1. Ir in I4/mmm: WC density of states within about 0.2 eV of the Fermi energy 1.187 states/eV per atom, ⟨vF⟩ 6.554 10⁵ m/s
2. CV₂ in P3̄m1, uniaxial [112̄0] strain of +1.2%: DFT-r2SCAN mean transverse normal strain -0.711 %